octalithium silicate (Li8SiO6) in P63cm / BSE on r2SCAN / O K-edge linear dichroism 0.66 Mb / BSE depth of the lowest-energy O K-edge XAS peak below the CBM 0.8 eV
Sn2TiO6 in P42/mnm / BSE on r2SCAN / O K-edge linear dichroism 1.32 Mb / BSE depth of the lowest-energy O K-edge XAS peak below the CBM 0.8 eV
Sr2Ge3O8 in C2/m / BSE on r2SCAN / O K-edge linear dichroism 2.28 Mb / BSE depth of the lowest-energy O K-edge XAS peak below the CBM -0.6 eV
magnesium hafnate (MgHfO3) in R3c / BSE on r2SCAN / O K-edge linear dichroism 0.81 Mb / BSE depth of the lowest-energy O K-edge XAS peak below the CBM 1.7 eV
ilmenite-type zinc metagermanate in R-3 / BSE on r2SCAN / O K-edge linear dichroism 1.03 Mb / BSE depth of the lowest-energy O K-edge XAS peak below the CBM -1.2 eV
indium disilicate (In2Si2O7) in C2/m / BSE on r2SCAN / O K-edge linear dichroism 2.60 Mb / BSE depth of the lowest-energy O K-edge XAS peak below the CBM 0.0 eV
praseodymium orthovanadate (PrVO4) in I41/amd / BSE on r2SCAN / O K-edge linear dichroism 1.43 Mb / BSE depth of the lowest-energy O K-edge XAS peak below the CBM 2.2 eV
Ruddlesden-Popper barium orthostannate / BSE on r2SCAN / O K-edge linear dichroism 1.67 Mb / BSE depth of the lowest-energy O K-edge XAS peak below the CBM -0.3 eV
W2Ca2SrBa3O12 in P1 / BSE on r2SCAN / O K-edge linear dichroism 2.85 Mb / BSE depth of the lowest-energy O K-edge XAS peak below the CBM 1.8 eV
HoPO4 in I41/amd / BSE on r2SCAN / O K-edge linear dichroism 1.25 Mb / BSE depth of the lowest-energy O K-edge XAS peak below the CBM 0.5 eV
Ba3Bi2TeO9 in P-3c1 / BSE on r2SCAN / O K-edge linear dichroism 0.40 Mb / BSE depth of the lowest-energy O K-edge XAS peak below the CBM 1.1 eV
RhInSr3O6 in R-3c / BSE on r2SCAN / O K-edge linear dichroism 1.70 Mb / BSE depth of the lowest-energy O K-edge XAS peak below the CBM 1.5 eV